MnMg2F6 (space group P-31m)
functional: r²SCAN+rVV10
shear modulus: 44 GPa
Young's modulus: 115 GPa

In32P31N (space group P-43m)
functional: r²SCAN+rVV10
volume: 25.1 Å³/atom